First-principles data

With optB86b-vdW on r²SCAN geometries, we obtain for Bi replacing Cu (Bi_Cu) in CuAl2 (I4/mcm) (remark: not checked against measurements) a Bi impurity formation energy, referenced to bulk Bi and bulk Cu of 3.05 eV.

With RPBE on rescaled r²SCAN geometries, we obtain for interstitial S in Ni3Si (Pm-3m) (most stable site, S next to 6 Ni and 2 Si, S taken from S2 gas) (remark: not checked against measurements; the small cell strains the interstitial, raising its energy) a solution energy without ZPE correction of 3.29 eV and an energy of dissolution (r2SCAN ZPVE included) of 3.34 eV.